- ReS3SeTi (R3m, no. 160): HSE06+D3(BJ) magnetic moment per atom 0.13 μB per atom
- NiO6Sc2V (P2_1/c, no. 14): PBEsol (remark: doubtful) magnetic moment per atom 0.10 μB per atom
- C2GeMn6Si (I-42m, no. 121), +3% biaxial strain in the (001) plane: r2SCAN magnetic moment per atom 1.54 μB per atom
- Co2Se (Cmcm), on the lattice of Co2Te: LDA magnetic moment per atom 0.69 μB per atom
- EuGa8Sr (C2/m, no. 12): PBEsol magnetic moment per atom 0.69 μB per atom
- InPu2Si (P4/mmm, no. 123): HSE06 (remark: not the ground state; doubtful: it relaxed to a cell whose proportions differ from the given one's by over 8%) magnetic moment per atom 0.00 μB per atom
- CoRh5 (P-3m1, no. 164): PBEsol+SOC magnetic moment per atom 0.31 μB per atom
- Mg3O4V (Cmmm, no. 65): HSE06 magnetic moment per atom 0.00 μB per atom
- BaMnSb (P4/nmm, no. 129): MS2 (remark: not the ground state) magnetic moment per atom 1.33 μB per atom
- Al2Co3 (R-3m, no. 166): r2SCAN magnetic moment per atom 0.68 μB per atom
- Cu2MnSbS4 (Fmm2), spins parallel: r2SCAN magnetic moment per atom 0.51 μB per atom
- Co7Ni5 (Pmm2, no. 25): rev-vdW-DF2 magnetic moment per atom 1.19 μB per atom
- Cu2Ni5Ru (P-6m2, no. 187), at 2.5 GPa: PBEsol magnetic moment per atom 0.39 μB per atom
- Cu2DyLaSi2 (P-3m1, no. 164): r²SCAN+SOC magnetic moment per atom 0.79 μB per atom
- Co3NiPd2Pt2 (I-4m2, no. 119): HSE06 magnetic moment per atom 1.16 μB per atom
- AcCuF6 (R-3m): r²SCANh (remark: not the ground state) magnetic moment per atom 0.25 μB per atom